Simulation summary

According to RPBE//r²SCAN+rVV10, the reaction Ga-N-H* + SiH2Cl2 → Ga-N-SiH2Cl* + HCl (next cycle's ligand exchange; following N-H* + GaMe3 → N-GaMe2* + CH4 and then N-GaMe2* + NH3 → N-GaMe(NH2)* + CH4 and then N-GaMe(NH2)* + NH3 → N-Ga(NH2)2* + CH4; the grafted Ga is bonded to one N and one NH2 of the surface) on β-Si3N4(0001) with 6.0 NH2 and 6.0 NH per nm² (1.50 nm² cell) (remark: not checked against measurements) has an adsorption energy before reaction (negative if bound) of -0.59 eV, a reaction energy (from the separated reactants to the separated products) of 0.26 eV, a reaction energy (from the separated reactants to the separated products, at the best site found) of 0.23 eV, a reaction energy (from the separated reactants to the adsorbed products, before desorption) of -0.36 eV and a desorption energy of the gaseous product of 0.63 eV.